DFT results

When the (100) surface of Cd3SeTe2 (I-4m2) (film thickness 6.7 Å) is calculated with GGA-PBEsol, the CBM depth below vacuum is 4.0 eV.